DFT results

SiH3SiH adsorbed on CsCl-type RuSi(110) with Ru/Si termination by RPBE//rev-vdW-DF2 (remark: the same calculation in rev-vdW-DF2 missed its lab check; a bond is so stretched that an adsorbate may be little more than its pieces) → formation energy ΔEf with respect to gaseous SiH4 and H2 -0.99 eV
cubic molybdenum (Im-3m), large island, one atomic layer thick, on the (211) facet, unreconstructed, Wulff shape at 0 K from the step along [-111], the step along [01-1] (that of faces tilted towards (111)) and the step along [0-11] (that of faces tilted towards (100)) by RPBE on rescaled PBEsol geometries (remark: the same calculation in r2SCAN+rVV10 missed its lab check; not converged with the slab's thickness or the k-mesh) → island aspect ratio (maximum width/minimum width) 1.59, island perimeter fraction of [-111]-oriented steps 55 %, proportion of the island's total edge length formed by the [01-1]-oriented step found on faces inclined towards (111) 22 %, proportion of the island's total edge length formed by the [0-11]-oriented step found on faces inclined towards (100) 22 %
amorphous InGaZnO4, Zn atom (neighbours O at 1.95, 1.99, 2.05 and 2.13 Å; H at 1.69 Å; nearest metal Ga at 2.89 Å; 1.69 Å from the defect) at interstitial H (charge -1; as H on metal; nearest metals Zn at 1.7 Å, In at 1.8 Å, Ga at 2.9 Å, Zn at 3.0 Å and In at 3.2 Å) by HSE06 on r²SCAN geometries (remark: such values missed their lab check; a learned potential made the glass; usually not the lowest form at this charge; includes a lasting rearrangement of the glass) → ⁶⁷Zn NQCC (C_Q) 16.1 MHz, asymmetry parameter η of the electric field gradient tensor 0.49
amorphous SiO2 with 4.1 OH per nm², reaction O-[C4H12NSi]* + Ru(dmpd)2 → O-Ru(dmpd)* + [C4H12NSi]dmpd (Ru(dmpd)2 = bis(2,4-dimethylpentadienyl)ruthenium) at a full inhibitor layer of bis(dimethylamino)dimethylsilane (bound by SiMe2(NMe2)2 + H* → SiC4H12N* + C2H7N; 2.1 per nm²), 1.45 nm² cell by ωB97M-V//r²SCAN+rVV10 (remark: not checked against measurements; a higher saddle may lie on the way; a spectator ligand has slipped on or left its metal; one patch of a glass that a learned potential made; the slab has a lower form) → transition-state energy referenced to the reactants at infinite separation 3.71 eV, Ea from the adsorbed state 4.70 eV